Formula & Space group & Method & Calculated band gap [eV] \\
\hline
tetragonal CuCdPb2O4 & P4mm & r2SCAN+rVV10 & 0.00 \\